SiO2(101) (α-cristobalite, 4.9 single silanols/nm²), band of the Si-O stretch of O bonded to Hf and Si (mixed with the Hf-O stretch of O bonded to Hf and Si; one mode per cell) at the reacting site after the step O-HfCl(OH)2* + H2O → O-Hf(OH)3* + HCl (earlier: HfCl4 binds at O-H and loses Cl as HCl, then H2O replaces the grafted group's Cl with OH, releasing HCl (twice)), 1.6 nm² cell / rev-vdW-DF2 (remark: such values missed their lab check in r2SCAN+rVV10; the product may have lower forms) / wave number (harmonic): 1017 cm-1